Calculated properties

bare Cu(111), surface Cu atom (bonded to 9 Cu, and to Br of the adsorbate; level with the adsorbate-free surface's top heavy atom; one of 5 alike) beside reacted SiBr4 (split into Br3Si (on Cu) and Br (on Cu)), coverage 1.14 per nm² by r²SCAN ΔSCF on r²SCAN+rVV10 geometries (remark: its lab check passed, but had no case like this; other products may be lower) → Cu 2p3/2 binding energy (referenced to the Fermi level, calibrated to one measured line) 932.62 eV, binding energy offset of the copper 2p3/2 photoemission peak from the substrate's own peak -0.18 eV, Cu 2p3/2 CLS in the initial-state approximation, relative to the substrate peak -0.32 eV, final-state relaxation term in BE(Cu 2p3/2) − BE(substrate Cu 2p3/2) 0.14 eV